r²SCAN predicts that the Si-Cu pair (Si_As–Cu_Ga) in GaAs (lowest-energy configuration for each charge state) (remark: the pair may not be bound) has a ΔV_rel (q = -2, E_F = E_V) of -5.6 Å^3, a relaxation volume of the defect with charge -2, electron chemical potential at the CBM of -41.1 Å^3, a strain derivative of the defect formation energy, dE_f/dε, for biaxial tension in the (001) plane, q = -2, E_F at the VBM of 29 meV/%, a lowest slope of formation energy vs. tensile strain among defect orientations, uniaxial stress along [110], charge -2, Fermi level at the valence band maximum of -9 meV/% and a strain coefficient of the formation energy (tension positive) for uniaxial loading along [110] with free lateral relaxation, most positive over orientations, charge -2, Fermi level at E_V of 37 meV/%.

r²SCAN-D4/SMD//B3LYP-D4 gives H3PO4-induced splitting of SiF3-NHBH2 (SiBN model cluster) at its Si–N bond under aqueous conditions (extra explicit waters: 3, etchant: 1 M, mechanism: associative) (remark: this method missed its lab check; ωB97M-V's Si-N barriers are far below those from measured etch rates) a largest free energy barrier at 25 °C measured from the reactants or any preceding minimum of 50.1 kJ mol⁻¹ and a log₁₀(k_TST/s⁻¹) per bond (25 °C, [etchant] = 1 M) of 4.0.

HSE06 on r²SCAN geometries gives tetragonal SnO2 (P42/mnm) with 3.12% of the O atoms replaced by Se (1.7×10²¹ cm⁻³) (neutral dopants in periodic images, cell of undoped host at r2SCAN, C_s, no SOC) (remark: this method missed its lab check; another form is close in energy, and other methods may prefer it; other states lie between the host-like edges) a calculated bandgap shift upon doping, measured between the host-like band edges of 0.308 eV.

RPBE on rescaled rev-vdW-DF2 geometries predicts that inward transport of hydrogen atoms at the (10-10)-oriented ruthenium surface (θ_H = 10.1 nm⁻² (7 atoms/cell), least-bound atom, IS: lowest subsurface minimum at depth ≤ 2.15 Å, FS: lowest minimum at depth 2.15–4.3 Å, rest of the adlayer still adsorbed) (remark: not checked against measurements; the saddle leads to a state with another adatom moved) has an overall barrier height excluding zero-point energy of 0.63 eV.

HSE06 on r²SCAN+rVV10 geometries gives perovskite KNbO3 (stress-free, space group R3m) (remark: not checked against measurements) a calculated bandgap of 3.57 eV.

r²SCAN on HSE06 geometries predicts that Mg on Hf's site next to Y on Hf's site in monoclinic HfO2 in P21/c (charge 0, spin 1/2, about C1 symmetry, nucleus: Mg with 6 O at 1.98 to 2.30 Å, part of the defect, 2.3 Å from the atom with the most spin) (remark: the sign means little, as η is near 1) has an e²qQ/h for ²⁵Mg of -4.67 MHz.

LDA predicts that GaN (wurtzite), Zn content 8.33% and Zr content 8.33% of cation sites (uniform switching path through layered-hexagonal, (0001) film, ε_biax = +2%, one quasirandom Ga40Zn4Zr4N48 cell) (remark: the same calculation in r2SCAN+rVV10 missed its lab check; real films switch at far lower fields) has an E_c (intrinsic, max. path slope, forward) of 29.8 MV/cm and a homogeneous-switching coercive field from the path's steepest slope, backward of 30.1 MV/cm.

r²SCAN-D4/SMD//B3LYP-D4 gives the hydrolysis of the Si–O bond of Si(CH3)2F-OSiH3 (a low-k organosilicate cluster model) in aqueous solution (3 additional explicit water molecules, pure water, associative mechanism) (remark: this method missed its lab check; in ωB97M-V/SMD it lies below a neighboring minimum, so is no barrier from that side) a relative Gibbs energy of TS2 (hydrogen transfer, 25 °C, separated reactants as zero) of 83.2 kJ mol⁻¹ and a Gibbs energy ΔG at 25 °C of transition state 3 (silicon–oxygen bond cleavage accompanied by hydrogen transfer) referenced to infinitely separated reactants of 81.2 kJ mol⁻¹.

r²SCAN+rVV10//rev-vdW-DF2 predicts that the reaction HF* + O* → OH* + F* on Pt(111) (remark: not checked against measurements) has a reaction energy for separately adsorbed reactants and products of 0.45 eV.

G0W0@ωB97X-D3(BJ)//ωB97X-D3(BJ) predicts that gaseous HfOBr2 (name: dibromooxohafnium) (remark: not checked against measurements) has a BE of occupied level 7 (levels counted from the highest, degeneracies grouped) of 23.8 eV and a BE of occupied level 8 (levels counted from the highest, degeneracies grouped) of 26.9 eV.

r²SCAN+rVV10 gives the band of the bend of OH bonded to two Zn (the higher in wavenumber of 2 such; one mode per cell) at the reacting site after the step O-H* + O-AlMe2* → (O)2AlMe* + CH4 (earlier: AlMe3 monomer binds at O-H and loses Me as CH4) on a-InGaZnO4 with 6.9 surface OH sites per nm² (1.2 nm² per periodic cell) (remark: such values missed their lab check in r2SCAN+rVV10; one small patch, and a learned potential made the glass; noisy force constants; the product may have lower forms) a harmonic vibrational wavenumber ν̃ of 773 cm-1 and a harmonic frequency ω of the deuterated analog (D for H) of 578 cm-1.

RPBE//rev-vdW-DF2 predicts that dissociation of adsorbed cyclo[CH2CH2CH2CHCH] into cyclo[CH2CH2CHCHCH]* and H* on Hf/N-terminated HfN(100) has an activation energy from the adsorbed reactant of 0.91 eV and a transition-state energy relative to the gas-phase reactant of 0.76 eV.

rev-vdW-DF2 predicts that inward transport of chlorine atoms at the (111)-oriented molybdenum surface (1.9 Cl/nm², surface → subsurface (2.15–4.3 Å), most stable sites) (remark: not checked against measurements; the saddle leads to a state with a displaced host atom) has an overall barrier height excluding zero-point energy of 8.52 eV, a zero-point energy correction to the barrier of 0.03 eV and a rate prefactor ν at 300 °C of 3.6e+11 s⁻¹.

rev-vdW-DF2 gives the reaction Rh(EtCp)(chd)* → Rh(chd)* + (EtCp)* on Rh(211) precovered with 11.2 H per nm² (1.78 nm² cell, chd: 1,3-cyclohexadiene) (remark: this method missed its lab check on clean surfaces' barriers; the saddle has no imaginary mode on a rigid slab; an earlier saddle may be higher) an activation energy from the adsorbed reactant of 0.19 eV and a transition-state energy relative to the gas-phase reactant of -2.67 eV.

r²SCAN predicts that the As-H pair (As on Si's site and interstitial H) in NiSi in Pnma (MnP type structure, 96-site supercell) has a d(As–H) in the lowest-energy structure found of 3.77 angstrom.

rev-vdW-DF2//r²SCAN+rVV10 gives the etch step (*Si)2(*SiH)Si• + Cl2(g) → (*Si)2(*SiH)SiCl + Cl(g) (the dangling bond taking Cl from Cl2) on (100) silicon with a 2×1 dimer reconstruction and every dimer atom singly H-terminated (A_cell = 1.18 nm²) (remark: not checked against measurements; other bonds change too) a desorption energy E_des of the volatile product of 1.87 eV.

HSE06 ΔSCF on r²SCAN+rVV10 geometries gives a surface N atom (bonded to 4 Al; 0.1 Å below the adsorbate-free surface's top heavy atom) beside the adsorbed product of the step TiCl4 → TiCl3* + Cl* on pristine AlN (10-10) facet (θ = 1.08 nm⁻²) (remark: its lab check passed, but had no case like this; the product may have lower forms) a N 1s BE (vs. E_vac of the adsorbate-free surface, one-point calibration to experiment) of 401.04 eV and a XPS chemical shift of N 1s from the substrate component of -0.08 eV.

r²SCAN+rVV10 + transition-state theory with a kT/h prefactor gives a regular Hf-O bond near the interface of amorphous HfO2 on amorphous SiO2 (model 2) (0.9 Å into the amorphous HfO2 from interface 1, total charge 0, reaction: among the atoms of Hf-O + H2, a step that breaks Hf-O and H-H and forms Hf-O, Hf-H, Hf-O and O-H) (remark: one path at one site in one model; a more direct path may be much lower; may include a change elsewhere in the stack; not checked against measurements) a lg(k_f/s⁻¹), ZPE-corrected, at 125 °C of 5.3 and a lg(k_f/s⁻¹), ZPE-corrected, at 400 °C of 8.6.

r²SCAN+rVV10 predicts that the reaction OMe* → H2C=O* + H* (ligand's decomposition on a metal; following MeOH → OMe* + H) on Al(111) surface, no adsorbates or surface termination groups (in-plane supercell area 1.10 nm²) has an activation energy of 1.92 eV and an activation energy for the back reaction of 1.09 eV.

r²SCAN gives F on N's site next to In on Ga's site in wurtzite GaN in P63mc (charge +2, Cs symmetry) an average distance between the defect F and its 3 neighbouring Ga atoms in a supercell of 72 lattice sites sampled at a single k-point of 2.183 angstrom and a total spin magnetic moment of 0 μ_B.

LC-ωPBE-D3(BJ)/SMD//B3LYP-D4 predicts that the cleavage of the Si–Si bond in the Si cluster model Si(OH)3-Si(SiH3)3 by aqueous HF2⁻ (extra explicit waters: 3, etchant: 1 M, mechanism: associative) (remark: this method missed its lab check) has a G(reactant complex) − G(separated reactants) at 25 °C of 14.2 kJ mol⁻¹, a ΔG‡(TS1) vs. separated reactants (Si–F formation, 25 °C) of 50.2 kJ mol⁻¹, a ΔG for forming the first intermediate, an adduct, from the separate reactants at 25 °C of 29.6 kJ mol⁻¹, a ΔG(TS2, Si–Si cleavage) vs. separated reactants at 25 °C of 59.0 kJ mol⁻¹, a relative Gibbs energy ΔG of INT2 (bond cleaved, incoming group bound to the central atom, 25 °C, separated reactants as zero) of 27.0 kJ mol⁻¹ and a free energy of the third transition state (3 hydrogen transfers) relative to the isolated reactants at 25 °C of 33.2 kJ mol⁻¹.

r²SCAN on HSE06 geometries gives the Ti-P pair (Ti_Si–P_Si) in β-Si3N4 (charge -2, spin 1/2, about C1 symmetry, nucleus: Si with 4 N at 1.67 to 1.75 Å, 3.1 Å from the atom with the most spin) (remark: the isotropic part lacks core polarization) an A_iso(²⁹Si) of -17.7 MHz and a silicon-29 dipolar hyperfine coupling constant (A∥ − A_iso)/2 of -1.11 MHz.

optB88-vdW//rev-vdW-DF2 gives Ni(dmap) adsorbed on Al-terminated Ni2Al3(10-11) (dmap: 1-dimethylamino-2-propoxide) (remark: the same calculation in rev-vdW-DF2 missed its lab check) a formation energy w.r.t. Ni(s) + CH4(g) + H2O(g) + NH3(g) + H2(g) of 1.37 eV.

PBEsol on HSE06 geometries gives Si on Al's site next to Zr on Al's site in alpha-Al2O3 in R-3c (charge +1, spin 1/2, about C1 symmetry, nucleus: Si with 6 O at 1.69 to 1.91 Å, part of the defect, 3.31 Å from the atom with the most spin) (remark: this charge is never the stable one) an atomic spin population (Voronoi partitioning) of 0.015 electrons.

optB88-vdW//rev-vdW-DF2 gives CH2CH2NH2 adsorbed on Co/Si-terminated CoSi2(110) (remark: the same calculation in rev-vdW-DF2 missed its lab check) a reaction energy to form it from the gases CH4, NH3 and H2 of 0.53 eV.

ωB97M-V//ωB97X-D3(BJ) gives the gas-phase abstraction by CH3 from Ni(dmap)2, giving Ni(CH3N(CH3)CH2C(CH3)O)(dmap) and CH4 (dmap: 1-dimethylamino-2-propoxide) (remark: this method missed its lab check on activation energies) a doublet TS enthalpy relative to isolated reactants (T = 298 K) of 20.2 kJ mol⁻¹.

r²SCAN gives an O atom (bonded to 1 In, 2 Ga and 1 Zn; 2.44 Å from the defect) at interstitial H (charge -1; as a hydroxyl; nearest metals In at 2.4 Å, Ga at 2.5 Å, Ga at 2.7 Å, In at 2.8 Å and In at 2.8 Å) in non-crystalline In–Ga–Zn oxide with [In]:[Ga]:[Zn] = 1:4:1 (remark: not checked against measurements; a learned potential made the glass; metals trap two of the electrons, and in HSE06 such forms are almost never as stable as charge +1; includes a lasting rearrangement of the glass; without the cell's charged background, about 0.2 eV higher per unit of positive charge; with the core hole its sign may differ) an initial-state O 1s binding energy relative to the average for oxygen in the defect-free film of 0.18 eV and an initial-state ΔBE(O 1s) vs. the same atom without the defect of -0.16 eV.

r²SCAN+rVV10 predicts that a single H2 molecule on freestanding single-layer 1H-MoS2 with a V_MoS6 vacancy complex (one Mo and all six neighbouring S removed) (remark: r2SCAN+rVV10 missed its lab check on the few such cases measured; the empty opening is metastable; the gas bonds to the opening on its way, and may stay there; the molecule splits and forms again on the way; the molecule can also react with the sheet) has an energy at the top of the permeation barrier, measured from the gas-phase level of 0.155 eV and a translocation barrier measured from the physisorption minimum of 0.209 eV.

HSE06 gives Ga on P's site in zinc-blende InP in F-43m (charge 0, spin 1, about C3v symmetry, nucleus: Ga with 4 In at 2.54 to 2.69 Å, part of the defect and with the most spin) (remark: the ground state is unsure; the isotropic part lacks core polarization) a ⁶⁹Ga isotropic hyperfine coupling of -90.2 MHz and a Ga-69 dipolar hyperfine constant A_dip (A∥ = A_iso + 2A_dip) of -44.5 MHz.

LAK + defect scattering theory gives the rearranged defect originating from N_Al in hexagonal Al3Ir in P63/mmc (initial configuration on aluminum site 4f) (remark: not checked against measurements; the lattice has imaginary phonons in one or more functionals; may not be converged with the cell's size; a host atom left its site as it relaxed; may depend on the cell's size) a direction-averaged residual resistivity per atomic percent in the dilute limit of 77.0 μΩ cm per at.%.

rev-vdW-DF2 gives Al(EtCp)Cl adsorbed on Al/Ru-terminated RuAl(110) (remark: an adsorbate's ring lies on the surface, and has nearly left its metal; some starts fell apart, so it may be short-lived) a q_ads (Bader) of 0.06 e, a work function shift on adsorption at 1 adsorbate per 1.01 nm² of -0.21 eV and a highest unscaled harmonic adsorbate frequency ω_max of 3078 cm-1.

r²SCAN predicts that substitutional Rh (Rh_C) in cubic C in Fd-3m (net magnetization 0 μB (q = +1), 1 μB (q = 0)) (remark: other motions may carry the capture; the carrier changes its orbital on the way; such barriers missed their lab check, and real ones can be far lower) has a Marcus-theory energy barrier to electron capture, initial charge +1 of 2.30 eV.